| Formula | System | Method | Remark | Nearest Cu neighbor distance of the N solute [angstrom] | Q_Bader(N solute) [e] | Nitrogen solute atomic volume from Voronoi analysis [Å^3] |
|---|---|---|---|---|---|---|
| N at the Cu(111)/α-quartz SiO₂(0001) coincidence interface with O-terminated SiO₂ | solute at its lowest-energy site, one per 0.66 nm², with SiO₂ strained 2.8% and 2.8% to fit a 4:1 surface-cell match at 0° rotation | DFT-r2SCAN | an idealized interface, with no sites tried inside the SiO2 | 1.82 | -1.20 | 8.2 |